LuCuSi (space group P63mc), +3% biaxial strain in the (0001) plane by DFT-LDA => electronic DOS in a window of about ±0.2 eV centered on the Fermi energy 0.161 states/eV per atom, elastic strain energy 20.66 meV per atom, mean in-plane stress (negative in compression) 6.849 GPa
Ti₂TaAu (space group Ama2) by r2SCAN+SOC (remark: doubtful: the average over energy may be far from the value at the Fermi level itself, and can even change the other way) => electronic DOS in a window of about ±0.2 eV centered on the Fermi energy 0.652 states/eV per atom
Co₃Si₂ (space group R3̄m) by r2SCAN meta-GGA => electronic DOS in a window of about ±0.2 eV centered on the Fermi energy 0.609 states/eV per atom, spin polarization P close to the Fermi level -57.48 %, maximum atom-resolved spin moment 0.610 Bohr magnetons
YAu (space group Cmcm) by DFT-LDA => electronic DOS in a window of about ±0.2 eV centered on the Fermi energy 0.671 states/eV per atom, Fermi velocity averaged over the Fermi surface 3.920 10⁵ m/s
Pt3CuAl2 (space group P3m1), +3.6% biaxial strain in the (0001) plane by rMS-RPBEl => electronic DOS in a window of about ±0.2 eV centered on the Fermi energy 0.512 states/eV per atom, elastic strain energy 28.18 meV per atom, mean in-plane stress (negative in compression) 8.112 GPa
Ti3CN2 (space group I4/mmm) by r2SCAN meta-GGA => electronic DOS in a window of about ±0.2 eV centered on the Fermi energy 0.345 states/eV per atom, Voigt–Reuss–Hill shear modulus 206.0 GPa, Young's modulus (Voigt–Reuss–Hill average) 497.6 GPa, elastic stiffness constant C11 557.0 GPa, elastic stiffness constant C12 171.4 GPa, elastic stiffness constant C13 136.7 GPa
MoTiSiGe₃ (space group C2) by r2SCAN meta-GGA => electronic DOS in a window of about ±0.2 eV centered on the Fermi energy 0.398 states/eV per atom, Drude plasma energy ħω_p averaged over directions 3.000 eV, directionally averaged resistivity–mean free path product 22.52 10⁻¹⁶ Ω m²
TaIrAl (space group I4mm) by WC => electronic DOS in a window of about ±0.2 eV centered on the Fermi energy 0.603 states/eV per atom, Fermi velocity averaged over the Fermi surface 4.143 10⁵ m/s
Pd₂NiSn (space group Fm3̄m) by HSE06 hybrid DFT => electronic DOS in a window of about ±0.2 eV centered on the Fermi energy 0.411 states/eV per atom, Fermi velocity averaged over the Fermi surface 8.456 10⁵ m/s
Ni₃PtN (space group Pm3̄m) by r2SCAN+SOC => electronic DOS in a window of about ±0.2 eV centered on the Fermi energy 1.171 states/eV per atom
HfTiWC₂ (space group R3m) by r2SCAN meta-GGA => electronic DOS in a window of about ±0.2 eV centered on the Fermi energy 0.258 states/eV per atom
Hf3ZrC2N2 (space group P-6m2) by vdW-DF-cx => electronic DOS in a window of about ±0.2 eV centered on the Fermi energy 0.238 states/eV per atom
MoAl (space group Fd3̄m) by AM05 => electronic DOS in a window of about ±0.2 eV centered on the Fermi energy 0.275 states/eV per atom
WIrO₄ (space group Cmmm) by DFT (PBEsol) => electronic DOS in a window of about ±0.2 eV centered on the Fermi energy 0.269 states/eV per atom, Voigt–Reuss–Hill shear modulus 93.56 GPa, Young's modulus (Voigt–Reuss–Hill average) 253.6 GPa, Drude plasma energy ħω_p averaged over directions 3.699 eV, directionally averaged resistivity–mean free path product 18.67 10⁻¹⁶ Ω m², Poisson's ratio (Hill) 0.355
BaSrNi₂Ru₂Ge₄ (space group C222), lattice fixed to that of BaCaNi₂Ru₂Ge₄ by optB88-vdW => electronic DOS in a window of about ±0.2 eV centered on the Fermi energy 0.420 states/eV per atom
ZrCuGe (space group P6₃/mmc) by DFT (PBEsol) => electronic DOS in a window of about ±0.2 eV centered on the Fermi energy 0.385 states/eV per atom, Voigt–Reuss–Hill shear modulus 74.67 GPa, Young's modulus (Voigt–Reuss–Hill average) 190.8 GPa, elastic stiffness constant C11 279.4 GPa, elastic stiffness constant C12 83.53 GPa, elastic stiffness constant C13 117.5 GPa
ZrTaAl (space group Imma) by r2SCAN meta-GGA => electronic DOS in a window of about ±0.2 eV centered on the Fermi energy 0.874 states/eV per atom, Drude plasma energy ħω_p averaged over directions 3.704 eV, directionally averaged resistivity–mean free path product 12.38 10⁻¹⁶ Ω m²
Y₃CoAl₃Si₂ (space group P6̄2m) by WC => electronic DOS in a window of about ±0.2 eV centered on the Fermi energy 0.277 states/eV per atom
In2Te (space group C2/m), -3% biaxial strain in the (001) plane by HSE06 hybrid DFT => electronic DOS in a window of about ±0.2 eV centered on the Fermi energy 0.273 states/eV per atom
LiPd₅As (space group P4/mmm) by DFT-LDA (remark: doubtful) => electronic DOS in a window of about ±0.2 eV centered on the Fermi energy 0.482 states/eV per atom
BaZnCd₃ (space group I4mm), lattice fixed to that of BaZnIn₃ by r2SCAN+SOC => electronic DOS in a window of about ±0.2 eV centered on the Fermi energy 0.670 states/eV per atom
Ti₂Pt₂Au₂InAl (space group P4̄m2) by HSE06 hybrid DFT => electronic DOS in a window of about ±0.2 eV centered on the Fermi energy 0.442 states/eV per atom
MgTiAuCu (space group F4̄3m), lattice fixed to that of MgTiAuAg by rVV10 => electronic DOS in a window of about ±0.2 eV centered on the Fermi energy 0.682 states/eV per atom, Fermi velocity averaged over the Fermi surface 3.391 10⁵ m/s
Mn₅As (space group Cmmm), lattice fixed to that of Co₅As by DFT (PBEsol) (remark: doubtful) => electronic DOS in a window of about ±0.2 eV centered on the Fermi energy 0.896 states/eV per atom, spin polarization P close to the Fermi level 4.75 %, maximum atom-resolved spin moment 2.146 Bohr magnetons
Ta2Al (space group Cmcm) by r2SCAN+D3(BJ) => electronic DOS in a window of about ±0.2 eV centered on the Fermi energy 0.593 states/eV per atom
PtPb₂ (space group Fm3̄m) by SOGGA => electronic DOS in a window of about ±0.2 eV centered on the Fermi energy 0.484 states/eV per atom, Fermi velocity averaged over the Fermi surface 8.776 10⁵ m/s, Voigt–Reuss–Hill shear modulus 17.05 GPa, Young's modulus (Voigt–Reuss–Hill average) 48.04 GPa, elastic stiffness constant C11 128.2 GPa, elastic stiffness constant C12 67.74 GPa
TiAg₃ (space group P6₃/mmc), +1% (0001) biaxial strain by HSE03 => electronic DOS in a window of about ±0.2 eV centered on the Fermi energy 0.486 states/eV per atom, spin polarization P close to the Fermi level 17.68 %, maximum atom-resolved spin moment 1.546 Bohr magnetons
TiCo₄Cu₃ (space group I4/mmm) by optB88-vdW => electronic DOS in a window of about ±0.2 eV centered on the Fermi energy 1.159 states/eV per atom, spin polarization P close to the Fermi level -57.83 %, maximum atom-resolved spin moment 1.177 Bohr magnetons
Ta2NbC2Si (space group I4mm) by r2SCAN+SOC => electronic DOS in a window of about ±0.2 eV centered on the Fermi energy 0.230 states/eV per atom
ZrIrAuIn (space group F4̄3m) by SCAN => electronic DOS in a window of about ±0.2 eV centered on the Fermi energy 0.559 states/eV per atom, Fermi velocity averaged over the Fermi surface 5.357 10⁵ m/s
Ti₄N (space group Pm3̄m) by HSE06 hybrid DFT => electronic DOS in a window of about ±0.2 eV centered on the Fermi energy 0.610 states/eV per atom
VWIr₂ (space group Cmmm) by optB86b-vdW => electronic DOS in a window of about ±0.2 eV centered on the Fermi energy 0.805 states/eV per atom, Fermi velocity averaged over the Fermi surface 4.767 10⁵ m/s